Simulation summary

DD-PBE0 on HSE06 geometries run on bixbyite indium oxide [Ia3̄, #206], Co substituting for In (Co_In), charge 0, spin 2, on the In site with 6 O at a mean 2.18 Å, about S6 symmetry, nucleus: O with 1 Co at 2.06 Å and 3 In at 2.16 to 2.23 Å, 2.06 Å from the atom with the most spin, mean of 6 alike finished: ¹⁷O isotropic hyperfine coupling constant = -12.4 MHz, anisotropic part b of the ¹⁷O hyperfine interaction (A∥ = a_iso + 2b) = -4.27 MHz, spin-up minus spin-down electron count in the atom's Voronoi cell = 0.115 electrons
PBEsol on HSE06 geometries run on alpha-alumina [R3̄c, #167], native O interstitial (Oᵢ), charge +2, spin 1, about C1 symmetry, nucleus: O with 4 Al at 1.87 to 2.02 Å, 2.19 Å from the atom with the most spin (remark: a lower, rearranged state exists; the ground state is unsure) finished: ¹⁷O isotropic hyperfine coupling constant = -9.38 MHz, anisotropic part b of the ¹⁷O hyperfine interaction (A∥ = a_iso + 2b) = -16.2 MHz, quadrupolar coupling constant χ of oxygen-17 = -1.13 MHz, spin-up minus spin-down electron count in the atom's Voronoi cell = 0.194 electrons
DD-PBE0 on HSE06 geometries run on MgO [Fm-3m], vacancy of Mg, charge +1, spin 3/2, about C2v symmetry, nucleus: O with 5 Mg at 2.01 to 2.05 Å, 3.07 Å from the atom with the most spin (remark: HSE06, which gave the structure, may spread the hole too far) finished: ¹⁷O isotropic hyperfine coupling constant = -1.27 MHz, anisotropic part b of the ¹⁷O hyperfine interaction (A∥ = a_iso + 2b) = 1.11 MHz, spin-up minus spin-down electron count in the atom's Voronoi cell = 0.033 electrons
PBEsol on HSE06 geometries run on alpha-quartz silica, As substituting for Si complexed with N substituting for O (As_Si–N_O), charge -1, spin 1/2, about C1 symmetry, nucleus: O with 1 Si at 1.60 Å and 1 As at 1.86 Å, 1.86 Å from the atom with the most spin (remark: this charge is never the stable one) finished: ¹⁷O isotropic hyperfine coupling constant = -99.8 MHz, anisotropic part b of the ¹⁷O hyperfine interaction (A∥ = a_iso + 2b) = -31.7 MHz, quadrupolar coupling constant χ of oxygen-17 = -5.00 MHz, spin-up minus spin-down electron count in the atom's Voronoi cell = 0.195 electrons
r²SCAN on HSE06 geometries run on cubic yttrium oxide, native O interstitial (Oᵢ), charge +1, spin 1/2, about C1 symmetry, nucleus: O with 4 Y at 2.26 to 2.37 Å, 3.75 Å from the atom with the most spin (remark: in a test radical the isotropic part was over 25% off the all-electron value) finished: ¹⁷O isotropic hyperfine coupling constant = -3.48 MHz, anisotropic part b of the ¹⁷O hyperfine interaction (A∥ = a_iso + 2b) = -3.76 MHz
r²SCAN on HSE06 geometries run on monoclinic HfO2 [P21/c], Si on Hf's site next to interstitial O, charge +1, spin 1/2, about C1 symmetry, nucleus: O with 1 Si at 1.77 Å and 2 Hf at 2.08 to 2.18 Å, 2.28 Å from the atom with the most spin (remark: in a test radical the isotropic part was over 25% off the all-electron value) finished: ¹⁷O isotropic hyperfine coupling constant = -21.5 MHz, anisotropic part b of the ¹⁷O hyperfine interaction (A∥ = a_iso + 2b) = -18.7 MHz
PBEsol on HSE06 geometries run on α-quartz germanium dioxide, N substituting for O (N_O), charge 0, spin 1/2, about C1 symmetry, nucleus: O with 2 Ge at 1.74 to 1.75 Å, 2.84 Å from the atom with the most spin finished: ¹⁷O isotropic hyperfine coupling constant = 0.45 MHz, anisotropic part b of the ¹⁷O hyperfine interaction (A∥ = a_iso + 2b) = -3.81 MHz, quadrupolar coupling constant χ of oxygen-17 = -7.15 MHz, spin-up minus spin-down electron count in the atom's Voronoi cell = 0.020 electrons
PBEsol on HSE06 geometries run on IGZO (InGaZnO₄) [P2/m, #10], Pt substituting for Ga (Pt_Ga), Ga and Zn ordered in rows, charge 0, spin 1/2, about Cs symmetry, nucleus: O with 1 Ga at 1.83 Å, 1 Zn at 2.01 Å and 1 Pt at 2.02 Å, 2.02 Å from the atom with the most spin, mean of 2 alike finished: ¹⁷O isotropic hyperfine coupling constant = -3.72 MHz, anisotropic part b of the ¹⁷O hyperfine interaction (A∥ = a_iso + 2b) = -7.93 MHz, quadrupolar coupling constant χ of oxygen-17 = 5.82 MHz, spin-up minus spin-down electron count in the atom's Voronoi cell = 0.050 electrons
PBEsol on HSE06 geometries run on monoclinic zirconia [P2₁/c, #14], As substituting for Zr (As_Zr), charge -2, spin 1/2, about C1 symmetry, nucleus: O with 3 Zr at 2.05 to 2.16 Å, 2.91 Å from the atom with the most spin (remark: this charge is never the stable one) finished: ¹⁷O isotropic hyperfine coupling constant = -9.94 MHz, anisotropic part b of the ¹⁷O hyperfine interaction (A∥ = a_iso + 2b) = -0.94 MHz, quadrupolar coupling constant χ of oxygen-17 = -0.94 MHz, spin-up minus spin-down electron count in the atom's Voronoi cell = 0.013 electrons
r²SCAN on HSE06 geometries run on monoclinic gallium oxide, missing O atom (v_O), charge +1, spin 1/2, on the O site with 3 Ga at a mean 1.91 Å, about Cs symmetry, nucleus: O with 3 Ga at 1.84 to 1.96 Å, 3.55 Å from the atom with the most spin, mean of 2 alike (remark: this charge is never the stable one; in a test radical the isotropic part was over 25% off the all-electron value) finished: ¹⁷O isotropic hyperfine coupling constant = -11.7 MHz, anisotropic part b of the ¹⁷O hyperfine interaction (A∥ = a_iso + 2b) = -2.02 MHz
PBEsol on HSE06 geometries run on rutile titanium dioxide, Fe substituting for Ti (Fe_Ti), charge +1, spin 3/2, about C2v symmetry, nucleus: O with 3 Ti at 1.93 to 1.98 Å, 3.49 Å from the atom with the most spin, mean of 2 alike (remark: this charge is never the stable one; the ground state is unsure) finished: ¹⁷O isotropic hyperfine coupling constant = -0.66 MHz, anisotropic part b of the ¹⁷O hyperfine interaction (A∥ = a_iso + 2b) = -0.48 MHz, quadrupolar coupling constant χ of oxygen-17 = 0.98 MHz, spin-up minus spin-down electron count in the atom's Voronoi cell = 0.013 electrons
HSE06 run on HfSiO4 [I41/amd], vacancy of O next to a vacancy of O, charge +1, spin 1/2, about C2v symmetry, nucleus: O with 1 Si at 1.65 Å and 2 Hf at 2.10 to 2.25 Å, 3.81 Å from the atom with the most spin, mean of 2 alike finished: ¹⁷O isotropic hyperfine coupling constant = -4.17 MHz, anisotropic part b of the ¹⁷O hyperfine interaction (A∥ = a_iso + 2b) = -1.49 MHz, spin-up minus spin-down electron count in the atom's Voronoi cell = 0.032 electrons, atomic p spin population ρp (PAW sphere) = 0.003 electrons
r²SCAN on HSE06 geometries run on ordered Hf₀.₅Zr₀.₅O₂ [Pc, #7], N substituting for O (N_O), polar orthorhombic phase, Hf and Zr in alternate (001) planes, charge 0, spin 1/2, on the O site with 2 Hf and 1 Zr at a mean 2.11 Å, about C1 symmetry, nucleus: O with 2 Hf at 2.13 to 2.26 Å and 2 Zr at 2.13 to 2.28 Å, 2.84 Å from the atom with the most spin (remark: this charge is never the stable one; in a test radical the isotropic part was over 25% off the all-electron value) finished: ¹⁷O isotropic hyperfine coupling constant = -8.05 MHz, anisotropic part b of the ¹⁷O hyperfine interaction (A∥ = a_iso + 2b) = -4.33 MHz
r²SCAN on HSE06 geometries run on Si2N2O [Cmc21], interstitial H next to interstitial H, charge +1, spin 1/2, about C1 symmetry, nucleus: O with 2 Si at 1.62 to 1.63 Å, 2.42 Å from the atom with the most spin (remark: this charge is never the stable one; in a test radical the isotropic part was over 25% off the all-electron value) finished: ¹⁷O isotropic hyperfine coupling constant = -18.9 MHz, anisotropic part b of the ¹⁷O hyperfine interaction (A∥ = a_iso + 2b) = -4.48 MHz
r²SCAN on HSE06 geometries run on wurtzite ZnO [P63mc], Mg on Zn's site next to a vacancy of Zn, charge -1, spin 1/2, about Cs symmetry, nucleus: O with 4 Zn at 1.96 to 1.99 Å, 3.01 Å from the atom with the most spin, mean of 2 alike (remark: in a test radical the isotropic part was over 25% off the all-electron value) finished: ¹⁷O isotropic hyperfine coupling constant = -4.25 MHz, anisotropic part b of the ¹⁷O hyperfine interaction (A∥ = a_iso + 2b) = -6.80 MHz